Formula, Symmetry, Case, Functional, Remark, Result
Al2Ti, Cmmm, "N_i-V_Al pair, Al(4j) vacancy, axes chosen with b > a", LAK + defect scattering theory, not checked against measurements, "Δρ_0,avg/c in the dilute limit 33.9 μΩ cm per at.%"
Al3Cu2, P-3m1, "C at a vacancy of Cu near Cu on Al's site, substituting one 2d Al atom", PBEsol + defect scattering theory, not checked against measurements; may depend on the cell's size, "Δρ_0,avg/c in the dilute limit 36.0 μΩ cm per at.%"
yttrium monosilicide (YSi), Cmcm, "O_i-V_Y pair, in a hole beside the vacant site", RPBE + defect scattering theory, not checked against measurements; probably only metastable against splitting into two defects, "Δρ_0,avg/c in the dilute limit 76.1 μΩ cm per at.%"
zirconium trialuminide (Al3Zr), Pm-3m, O_i-V_Al pair, PBEsol + defect scattering theory, not checked against measurements; probably only metastable against splitting into two defects, residual resistivity per atomic percent in the dilute limit 14.7 μΩ cm per at.%
Al4Ca, I4/mmm, "N_i-V_Al pair, vacancy on the 4e Al site, in a hole beside the vacant site", LAK + defect scattering theory, "not checked against measurements; less reliable, as a host atom has left its site", "Δρ_0,avg/c in the dilute limit 46.9 μΩ cm per at.%"
AlCu, C2/m, "point defect Cl_i, with one Cu atom displaced from its lattice site, β = 125°", PBEsol + defect scattering theory, "not checked against measurements; less reliable, as a host atom has left its site", "Δρ_0,avg/c in the dilute limit 25.4 μΩ cm per at.%"
Al3Li, Pm-3m, rearranged defect that started as N on the Al site, LAK + defect scattering theory, not checked against measurements; a host atom left its site as it relaxed; another form has nearly the same energy, residual resistivity per atomic percent in the dilute limit 13.2 μΩ cm per at.%
Al3Ni5, Cmmm, "rearranged defect that started as N on the Al site, starting from Al Wyckoff 4j, axes chosen so that a < b", LAK + defect scattering theory, not checked against measurements; a host atom left its site as it relaxed, "Δρ_0,avg/c in the dilute limit 53.7 μΩ cm per at.%"
Al3Ni2, P-3m1, "point defect O_i, with one nickel atom dislodged from its original site", LAK + defect scattering theory, "not checked against measurements; less reliable, as a host atom has left its site", "Δρ_0,avg/c in the dilute limit 30.2 μΩ cm per at.%"
NiSi2, Fm-3m, "added Al atom, having taken the site of one Si, which it pushed off", PBEsol + defect scattering theory, "not checked against measurements; the real crystal may never be dilute in its defects; less reliable, as a host atom has left its site", residual resistivity per atomic percent in the dilute limit 23.8 μΩ cm per at.%